Simulation summary

| crystal | space group | case | theory | remark | heat of formation [eV atom⁻¹] | experimental value |
|---|---|---|---|---|---|---|
| KNbCl6 | I-4m2 | - | optB88-vdW | - | -1.8 | - |
| HfSiC2 | P63mc | - | SevenNet-l3i5 (machine-learned potential) | - | 0.0 | - |
| Ge2Au2Te5 | P-3m1 | ordered P-3m1 structure with 0% unlike-atom pairs | vdW-DF2 | doubtful: it includes the strain energy of another functional's geometry | 0.1 | - |
| ordered Sn0.5Ge0.25Si0.25 | Cm | - | PBE | doubtful: it includes the strain energy of another functional's geometry | 0.2 | - |
| GeBiSbTe4 | I-4m2 | - | r2SCAN | - | 0.0 | - |
| MgCd2Zn3O6 | Cm | - | PBEsol | - | -1.5 | - |
| rutile-type SiO2 | - | - | LDA | doubtful: it includes the strain energy of another functional's geometry | -3.2 | formation enthalpy -874.4 kJ/mol, or -3.0207 eV/atom (stishovite, 298 K) |
| VNb2N3 | P-3m1 | - | PBEsol | doubtful: it includes the strain energy of another functional's geometry | -1.2 | - |
| ordered In0.5GaAl0.5O3 | R3 | - | PBEsol | doubtful: it includes the strain energy of another functional's geometry | -2.1 | - |
| CdMn2ZnS4 | Pm | - | MACE-MPA-0 (machine-learned potential) | not the ground state | -0.6 | - |
| NaSbO3 | Cmcm | - | r2SCAN | - | -1.8 | - |
| PdPt3 | Pmmm | - | TPSS | doubtful: it includes the strain energy of another functional's geometry | 0.0 | - |
| InGaAlP3 | P3m1 | ordered P3m1 structure with 17% unlike-atom pairs | MACE-MPA-0 (machine-learned potential) | - | -0.4 | - |
| ordered PbZr0.5Ti0.5O3 | P4/mmm | starting from the P4/mmm structure | rSCAN | doubtful: it includes the strain energy of another functional's geometry | -2.6 | - |
| Dy2CoC4 | Ibam | - | PBE | - | -0.3 | - |
| TaTiN2 | P-6m2 | - | PBE | - | -1.3 | - |
| TaSTe | P-6m2 | - | PBEsol | doubtful: it includes the strain energy of another functional's geometry | -0.7 | - |
| 6H-GeC | - | starting from the P63mc structure | r2SCAN+D3(BJ) | doubtful: it includes the strain energy of another functional's geometry | 0.3 | - |
| PtPd | Fd-3m | - | PET-MAD-S 1.6 (machine-learned potential) | - | -0.1 | - |
| GeSc4Te7 | P-3m1 | - | PET-MAD-S 1.6 (machine-learned potential) | doubtful: it includes the strain energy of another functional's geometry | -1.2 | - |
| In2Al5P2As5 | R3m | - | PBEsol | doubtful: it includes the strain energy of another functional's geometry | -0.4 | - |
| VSe | Fm-3m | NaCl-type starting structure | LDA | not the ground state; doubtful: it includes the strain energy of another functional's geometry | -0.3 | - |
| CsLuAg8Sb4 | C2/m | - | PBEsol | doubtful: it includes the strain energy of another functional's geometry | -0.1 | - |
| Cu3PBi | Pmm2 | - | PBE | - | 0.2 | - |
| Li3CrFe2O6 | C2/m | - | PBE+U | - | -2.1 | - |
| Ba2HfPbO6 | P4/mmm | - | SevenNet-l3i5 (machine-learned potential) | - | -2.5 | - |
| CuScF2Cl2 | P4mm | - | PBE+D3(BJ) | - | -2.2 | - |
| GdN | Fm-3m | - | r2SCAN+D3(BJ) | - | -1.9 | formation enthalpy -331 kJ/mol, or -1.72 eV/atom (rock salt) |
| Sc2RuFeO6 | C2/m | - | SCAN | doubtful: it includes the strain energy of another functional's geometry | -2.1 | - |
| Hf2Ti5IrSi8 | Pm | - | PBEsol | - | -0.8 | - |
| AuInSn2 | P-3m1 | - | PBE | - | -0.1 | - |
| Pb3Si2C3 | Amm2 | - | PBE | - | 1.0 | - |